Computed values

Formula  Symmetry  Case  Theory  Remark  Result
orthorhombic SnSi₄C₂Ge₃ (100) surface  No. 44  thickness t = 3.5 Å  HSE06 hybrid DFT  -  electron affinity (EA) 3.84 eV
tetragonal LaPt₂B₂C (100) surface  No. 139  thickness t = 7.7 Å  r2SCAN+SOC  -  average DOS within approximately ±0.2 eV of the Fermi level 0.433 states/eV per atom
hexagonal TiS (112̄0) surface  No. 194  thickness t = 14.4 Å  HSE06 hybrid DFT  -  vacuum work function 3.58 eV
trigonal Hf₂TiCN₂  No. 164  neutral hafnium-site vacancy, 24-atom host supercell, chemical potentials taken from the elemental phases  GGA-PBEsol  -  E_form 5.93 eV
rhombohedral Mg₂GaAl₃O₈  No. 160  -  HSE06 hybrid DFT  -  theoretical largest energy gap near the Fermi level 5.473 eV; theoretical HOMO-LUMO energy gap ΔE_HL 5.473 eV
orthorhombic Al₃B₂As₅ (100) surface  No. 44  thickness t = 3.7 Å  GAM  -  electron affinity (EA) 3.78 eV
tetragonal Rb₃CrO₈  No. 121  manganese replacing chromium, 1/4 substitution  HSE06 hybrid DFT  -  theoretical largest energy gap near the Fermi level 2.098 eV; theoretical HOMO-LUMO energy gap ΔE_HL 2.098 eV; total spin magnetic moment of the cell 5 Bohr magnetons; largest atomic spin magnetic moment 3.039 Bohr magnetons
Ba2ZnSi2O7  C2/c  -  SevenNet-0 (machine-learned potential)  -  ΔE_f -2.80 eV atom⁻¹
CeMo6S8  R-3  Nb substituting for Mo, 1 in 12  PBEsol+SOC  doubtful  total spin magnetic moment of the cell 0.133 Bohr magnetons; largest atomic spin magnetic moment 0.125 Bohr magnetons; magnitude of the largest atomic orbital magnetic moment 0.106 Bohr magnetons
La₂AgSi  -  (010)-oriented film, about 9 Å thick, orientation given in the ordered crystal's axes, with copper in place of the outermost silver  AM05  -  theoretical energy gap 0.00 eV
β-SrCN2  R-3m  (10-10) surface, 5.7 Å film  GGA-PBEsol  -  surface energy γ 1.04 J/m²
Sc₂S₃  -  selenium replacing sulfur (3-fold site) in a sheet, 1/21 substitution  HSE06 hybrid DFT  -  valence band maximum below the vacuum level 7.72 eV
tetragonal ScAsTe (100) surface  No. 129  thickness t = 5.8 Å  GGA-PBEsol  -  surface energy γ 1.06 J/m²
cubic Fr₃FeF₆  No. 225  -  r2SCAN meta-GGA  -  mean atomic volume 22.3 Å³/atom
orthorhombic Sr₂Pd₄CuGe₃  No. 21  silver replacing palladium (site 2 of 3), 1/12 substitution  r2SCAN meta-GGA  -  ΔE_sub 1.13 eV
tetragonal InVO₄  No. 88  -  MACE-MPA-0 (machine-learned potential)  -  G_H 27.39 GPa; Young's modulus E in the Hill approximation 76.75 GPa; C11 238.7 GPa; C12 136.5 GPa; C13 93.49 GPa; C33 128.4 GPa
monoclinic In₃NAsSb (010) surface  No. 8  thickness t = 4.1 Å  r2SCAN+SOC  -  valence band maximum below the vacuum level 5.29 eV
hexagonal SrHOBr (112̄0) surface  No. 186  thickness t = 10.4 Å  SevenNet-0 (machine-learned potential)  -  surface energy γ 0.36 J/m²
orthorhombic ZrCoCuSi₂  No. 22  -  r2SCAN meta-GGA  -  unit-cell edge length a 5.255 Å; b lattice parameter 5.256 Å; c 9.965 Å; crystal density 6.513 g/cc; nearest-neighbor distance averaged over all atoms 2.402 Å; average nearest-neighbor distance around Co (CN = 8) 2.456 Å
tetragonal Sr₄Ag  No. 87  -  HSE12s  -  average DOS within approximately ±0.2 eV of the Fermi level 1.058 states/eV per atom
trigonal SbSe₂  No. 164  -  r2SCAN+D3(BJ)  -  unit-cell edge length a 3.846 Å; c 6.169 Å; crystal density 5.878 g/cc; nearest-neighbor distance averaged over all atoms 2.774 Å; mean interlayer distance 6.169 Å
orthorhombic ScCu₂Si (001) surface  No. 63  thickness t = 12.6 Å  HSE06 hybrid DFT  -  vacuum work function 3.85 eV
Hf2Ti2SSe7  P3m1  Sc substituting for Ti (site 2 of 2), 12.5% Sc  r2SCAN+D3(BJ)  doubtful: the average over energy may be far from the value at the Fermi level itself, and can even change the other way  average DOS within approximately ±0.4 eV of the Fermi level 0.150 states/eV per atom
tetragonal CoNi₃Al₂  No. 99  -  GGA-PBEsol  -  average DOS within approximately ±0.4 eV of the Fermi level 1.061 states/eV per atom; spin polarization around the Fermi energy -22.17 %; largest atomic spin magnetic moment 0.615 Bohr magnetons